First-principles data

GGA-PBEsol predicts that orthorhombic Al₃Au₂IrZrHf₂ (space group Amm2) has a formation energy of -0.77 eV atom⁻¹.